Simulation summary

When In on Hf's site next to Y on Hf's site in monoclinic HfO2 (P21/c) (charge -1, spin 1/2, about C1 symmetry, nucleus: Hf with 7 O at 2.03 to 2.24 Å, 2.13 Å from the atom with the most spin) is calculated with PBEsol on HSE06 geometries (remark: this charge is never the stable one; the isotropic part lacks core polarization), the isotropic component of the ¹⁷⁷Hf hyperfine tensor is -13.4 MHz and the ¹⁷⁷Hf anisotropic hyperfine parameter b (A∥ = a + 2b) is -0.03 MHz.